Calculated properties

With DFT-r2SCAN, we obtain for interstitial H next to interstitial H in wurtzite ZnO (P63mc) (charge 0) a Bader charge of Zn (mean over 3 atoms 2.1 Å from the defect's centre) of 1.28 e, a Bader charge of O (mean over 3 atoms 2.3 Å from the defect's centre) of -1.27 e, a Bader charge of O (mean over 3 atoms 2.4 Å from the defect's centre) of -1.27 e, a Bader charge of Zn (mean over 3 atoms 2.6 Å from the defect's centre) of 1.27 e and a Bader charge of Zn (mean over 2 atoms 3.9 Å from the defect's centre) of 1.27 e.
Calculations on the O–O complex (O_i–O_i) in InGaZnO4 (P2/m, #10) (Ga and Zn ordered in rows, charge -2, on the O site with 2 Ga at 1.89 to 1.90 Å and 2 Zn at 1.99 to 2.34 Å, atom: Zn with 6 O at 1.98 to 2.48 Å, 2.1 Å from the defect) with DFT-r2SCAN yield a Bader charge of Zn (ground state) of 1.37 e and a change in the Bader charge of Zn (from the perfect crystal) of 0.04 e.